Simulation summary

compound & symmetry & system & theory & result \\
\hline
LiMnInF6 & P42nm & - & r²SCAN+U & Bader volume averaged over Li sites 3.1 Å^3; Bader volume averaged over Mn sites 10.0 Å^3; Bader volume averaged over In sites 11.2 Å^3; Bader volume averaged over F sites 14.7 Å^3 \\
CeH2I3 & P-1 & - & r²SCAN+rVV10 & calculated bandgap energy 0.96 eV \\
LiAuI$_6$ (lithium gold iodide) & P$\bar{1}$ & - & r²SCAN+rVV10 & m*$_h$ (11° off [01$\bar{1}$]) 0.60 m₀; hole effective mass m$_h$* at 24° from the b* axis 2.4 m₀; m$_h$* (6° from a) 4.6 m₀ \\
intermetallic Y$_4$RuCd & F$\bar{4}$3m & - & DFT (r2SCAN) & L* value 80; a* value -4; CIELAB b* -1; CIELAB chroma 4 \\
intermetallic NbRuRhIr & Pmmm & - & DFT (r2SCAN) & partial DOS of Nb 4d states at E$_F$ per eV and Nb atom 0.32; partial DOS of Ru 4d states at E$_F$ per eV and Ru atom 1.05; partial DOS of Rh 4d states at E$_F$ per eV and Rh atom 0.52; partial DOS of Ir 5d states at E$_F$ per eV and Ir atom 0.53 \\
CoIr & Pmma & 193Ir Mössbauer spectrum & DFT (r2SCAN) & Ir Mössbauer isomer shift with respect to iridium metal 0.56 mm/s \\
PbZn(SO$_4$)$_2$ & R$\bar{3}$ & - & DFT (r2SCAN) & principal EFG component V$_{zz}$ at the Pb site 6.76 ×10²¹ V/m²; (V$_{xx}$ − V$_{yy}$)/V$_{zz}$ at the Pb site 0.00; principal EFG component V$_{zz}$ at the Zn site -0.88 ×10²¹ V/m²; (V$_{xx}$ − V$_{yy}$)/V$_{zz}$ at the Zn site 0.00; absolute value of eQV_zz/h at the zinc nucleus 2.60 MHz; maximum zinc nuclear quadrupole resonance (NQR) frequency 0.781 MHz \\
Nb2Co2Ni & Immm & - & DFT (r2SCAN) & absolute value of eQV_zz/h at the cobalt nucleus 9.14 MHz; maximum cobalt nuclear quadrupole resonance (NQR) frequency 1.84 MHz; principal EFG component V$_{zz}$ at the Ni site 2.86 ×10²¹ V/m²; (V$_{xx}$ − V$_{yy}$)/V$_{zz}$ at the Ni site 0.68; absolute value of eQV_zz/h at the nickel nucleus 11.2 MHz; maximum nickel nuclear quadrupole resonance (NQR) frequency 6.01 MHz \\
CsNaHfSe$_3$ (cesium sodium hafnium selenide) & Cmcm & - & r²SCAN+rVV10 shifted to the HSE06 gap & calculated onset energy in excess of the band gap E$_g$ 0.24 eV; E$_{onset}$ (direct absorption, α = 10/μm) 2.88 eV; α at 589 nm (direct transitions only) 0.00 per μm; ideal solar cell efficiency for a 0.5 μm thick absorber with direct absorption only 8.4 % \\
ScZr$_2$TaC$_4$ (scandium zirconium tantalum carbide) & P2/m & - & DFT (r2SCAN) & number of 3d electrons per scandium atom in filled states 1.8; number of 4d electrons per zirconium atom in filled states 2.8; number of 5d electrons per tantalum atom in filled states 3.5; number of 2p electrons per carbon atom in filled states 3.3; normalized first moment of the occupied C 2p projected density of states about E$_F$ -2.72 eV \\
intermetallic LaSc$_2$Rh & P4/mmm & - & DFT (r2SCAN) & interband imaginary permittivity ε″ at 0.5 eV 77; interband imaginary permittivity ε″ at 0.75 eV 59; interband imaginary permittivity ε″ at 1 eV 32; interband imaginary permittivity ε″ at 1.25 eV 22; interband imaginary permittivity ε″ at 1.5 eV 24; interband imaginary permittivity ε″ at 2 eV 19 \\
Sr2HIO6 & P1 & - & r²SCAN shifted to the HSE06 gap & long-wavelength limit of the optical refractive index n$_∞$ 1.80; high-frequency dielectric constant 3.22; index of refraction n for 589 nm light 1.82; long-wavelength birefringence 0.041; birefringence (λ = 589 nm) 0.044; Abbe no. 47 \\